First-principles data

CaCd2O6Te (space group R3, #146) by PBEsol -> relative permittivity ε_r (electronic contribution, averaged over directions) 4.331, n_avg (long-wavelength limit, mean over directions) 2.081
Ca2V2O7 (space group C2/m) by PBEsol -> relative permittivity ε_r (electronic contribution, averaged over directions) 3.772, n_avg (long-wavelength limit, mean over directions) 1.942
Ba2SnTiO6 (space group Fm-3m) by PBEsol -> relative permittivity ε_r (electronic contribution, averaged over directions) 5.313, n_avg (long-wavelength limit, mean over directions) 2.305, n_e − n_o 0.000
Mg3ZnGe2O8 (space group R-3m) by GAM -> relative permittivity ε_r (electronic contribution, averaged over directions) 3.449, n_avg (long-wavelength limit, mean over directions) 1.857, n_e − n_o -0.031
Pb2CN2Br2 (space group C2/m) by PBEsol -> relative permittivity ε_r (electronic contribution, averaged over directions) 5.938, n_avg (long-wavelength limit, mean over directions) 2.437
Ba3F8Ra (space group Pm-3m, #221) by PBEsol -> relative permittivity ε_r (electronic contribution, averaged over directions) 2.426, n_avg (long-wavelength limit, mean over directions) 1.558, n_e − n_o 0.000
Mg2ZnAl3Sb3Te3 (space group Cm) by PBEsol -> relative permittivity ε_r (electronic contribution, averaged over directions) 9.289, n_avg (long-wavelength limit, mean over directions) 3.048
AsLi2S3SeTl (space group Cm, #8) by PBEsol (remark: doubtful) -> relative permittivity ε_r (electronic contribution, averaged over directions) 7.470, n_avg (long-wavelength limit, mean over directions) 2.733
As4Co3IrTi4 (space group P-43m, #215) by PBEsol (remark: doubtful) -> relative permittivity ε_r (electronic contribution, averaged over directions) 19.07, n_avg (long-wavelength limit, mean over directions) 4.367
GeO6Pd2 (space group C2/m, #12) by HLE16 -> relative permittivity ε_r (electronic contribution, averaged over directions) 7.372, n_avg (long-wavelength limit, mean over directions) 2.715
Zn2SnGeW2O12 (space group P-3) by PBEsol -> relative permittivity ε_r (electronic contribution, averaged over directions) 5.883, n_avg (long-wavelength limit, mean over directions) 2.425, n_e − n_o -0.077
Mg2CdZnO4 (space group Cmmm) by PBEsol (remark: doubtful) -> relative permittivity ε_r (electronic contribution, averaged over directions) 4.617, n_avg (long-wavelength limit, mean over directions) 2.149
Li2O4PbRb2 (space group C2/m, #12) by EV93 -> relative permittivity ε_r (electronic contribution, averaged over directions) 3.776, n_avg (long-wavelength limit, mean over directions) 1.943
GeO6Ti2 (space group C222, #21) by PBEsol -> relative permittivity ε_r (electronic contribution, averaged over directions) 3.234, n_avg (long-wavelength limit, mean over directions) 1.798
MgAlNO (space group Pca21) by PBEsol -> relative permittivity ε_r (electronic contribution, averaged over directions) 3.806, n_avg (long-wavelength limit, mean over directions) 1.951
Ga2N2OSZn2 (space group Pm, #6) by AK13 -> relative permittivity ε_r (electronic contribution, averaged over directions) 5.236, n_avg (long-wavelength limit, mean over directions) 2.288